First-principles data

Formula & Case & Theory & Remark & Length of the new H-O bond in the product [Å] & Length of the new Ru-H bond in the product [Å] \\
\hline
amorphous SiO2 with 4.1 OH per nm², carrying the product of O-H* + Ru(C6H6)(chd) → O-Ru(C6H6)(chd·H)* & reaction Ru(C6H6)(chd·H)* + H2 → RuH(C6H6)(chd·H)* + H* (with that H on an atom that held the fragment, and then RuC12H16 leaves to the gas), simulation cell cross-section 1.45 nm² & r2SCAN+rVV10 & one patch of a glass that a learned potential made; the precursor's own reaction is doubtful; the reference surface relaxed to a lower form; the slab has a lower form & 1.02 & 1.61 \\